Simulation summary

crystal & case & functional & remark & result \\
\hline
a-Ga-Zn-O (cation ratio Ga:Zn = 5:1) & Ga atom (with a share of the trapped electrons; neighbours O at 1.94, 1.96 and 1.99 Å; nearest metal Zn at 2.49 Å; 2.6 Å from the defect) at interstitial H (charge -1; as a hydroxyl; nearest metals Ga at 2.4 Å, Ga at 2.5 Å, Ga at 2.5 Å, Ga at 2.6 Å and Zn at 2.6 Å) & HSE06 ΔSCF on r2SCAN geometries & not checked against measurements; a learned potential made the glass; metals trap two of the electrons; includes a lasting rearrangement of the glass; without the cell's charged background, about 0.2 eV higher per unit of positive charge & gallium 2p core-level binding energy minus its mean value in the film without defects -0.30 eV \\
a-In-Ga-O (cation ratio In:Ga = 2:1) & Ga atom (neighbours O at 1.82, 1.85, 2.09 and 2.10 Å; H at 1.55 Å; nearest metal In at 3.20 Å; 1.55 Å from the defect) at an O vacancy holding one H (charge -1; as H on metal; the missing O was bonded to 1 In and 2 Ga; nearest metals Ga at 1.7 Å, Ga at 1.9 Å, In at 1.9 Å, In at 3.2 Å and In at 3.3 Å) & LAK ΔSCF on r2SCAN geometries & not checked against measurements; a learned potential made the glass; it may ionize in a larger cell; metals trap two of the electrons, and in HSE06 such forms are almost never as stable as charge +1; without the cell's charged background, about 0.2 eV higher per unit of positive charge & gallium 2p core-level binding energy minus its mean value in the film without defects -0.40 eV \\
pseudomorphic Al0.25Ga0.75N on GaN(0001) & Ga atom (bonded to 4 N at 1.92 to 1.95 Å; 3.8 Å from the defect's centre; 6.2 Å into the GaN from the interface at the Ga face (0001) of GaN) at interstitial H (charge -1; 2.9 Å into the GaN from the interface at the Ga face (0001) of GaN) in a stack & HSE06 ΔSCF & atoms' shifts narrowly missed their lab check; one small model of the interface; the alloy is an ordered stand-in & Ga 2p binding energy shift referenced to the average in the interior of defect-free GaN -0.45 eV \\
a-In–Ga–Zn–O with cation ratio In:Ga:Zn = 1:2:1 & Ga atom (with a share of the trapped electrons; neighbours O at 1.85, 1.88 and 1.89 Å; nearest metal Ga at 2.47 Å; 1.59 Å from the defect) at an O vacancy (charge 0; the missing O was bonded to 1 In and 2 Ga; nearest metals Ga at 1.6 Å, Ga at 1.6 Å, In at 2.9 Å, Ga at 3.1 Å and Zn at 3.1 Å) & r2SCAN ΔSCF & not checked against measurements; a learned potential made the glass & gallium 2p core-level binding energy minus its mean value in the film without defects -0.67 eV \\
amorphous In-Ga oxide (In:Ga = 1:1) & Ga atom (with a share of the trapped electrons; neighbours O at 1.90, 1.93 and 1.93 Å; nearest metal Ga at 2.66 Å; 1.64 Å from the defect) at an O vacancy (charge 0; the missing O was bonded to 3 Ga; nearest metals Ga at 1.5 Å, Ga at 1.6 Å, Ga at 2.4 Å, In at 3.4 Å and Ga at 3.4 Å) & r2SCAN ΔSCF & not checked against measurements; a learned potential made the glass & gallium 2p core-level binding energy minus its mean value in the film without defects -0.34 eV \\
a-In–Ga–Zn–O with cation ratio In:Ga:Zn = 1:3:2 & Ga atom (neighbours O at 1.83, 1.89 and 1.93 Å; H at 1.55 Å; nearest metal Ga at 3.11 Å; 1.55 Å from the defect) at an O vacancy with one H 3.8 Å away (charge -1; as H on metal; the missing O was bonded to 3 Ga; the metals nearest to the vacant site are Ga at 1.4 Å, In at 2.1 Å, Zn at 2.4 Å, Ga at 3.3 Å and Ga at 3.4 Å) & HSE06 ΔSCF on r2SCAN geometries & not checked against measurements; a learned potential made the glass; metals trap two of the electrons, and in HSE06 such forms are almost never as stable as charge +1; without the cell's charged background, about 0.2 eV higher per unit of positive charge & gallium 2p core-level binding energy minus its mean value in the film without defects -0.27 eV \\
amorphous HfO2 on amorphous InGaZnO4 & Ga atom (bonded to 4 O at 1.82 to 1.91 Å; 3.2 Å from the defect's centre; 4.0 Å into the amorphous InGaZnO4 from the interface) at an O vacancy (charge 0; 2.4 Å into the amorphous InGaZnO4 from the interface) in a stack & HSE06 ΔSCF & atoms' shifts narrowly missed their lab check; one small model of the interface; includes a wider rearrangement of the stack; atoms move off their sites & change in the same atom's Ga 2p binding energy on introducing the defect 0.19 eV \\
a-Ga-Zn-O (cation ratio Ga:Zn = 2:1) & Ga atom (with a share of the trapped electrons; neighbours O at 1.88, 1.90 and 1.93 Å; nearest metal Ga at 2.59 Å; 1.49 Å from the defect) at an O vacancy with one H 2.8 Å away (charge -1; as H on metal; the missing O was bonded to 2 Ga and 1 Zn; the metals nearest to the vacant site are Ga at 1.5 Å, Ga at 1.5 Å, Zn at 2.6 Å, Ga at 3.5 Å and Zn at 3.5 Å) & LAK ΔSCF on r2SCAN geometries & not checked against measurements; a learned potential made the glass; metals trap two of the electrons; without the cell's charged background, about 0.2 eV higher per unit of positive charge & gallium 2p core-level binding energy minus its mean value in the film without defects -0.39 eV \\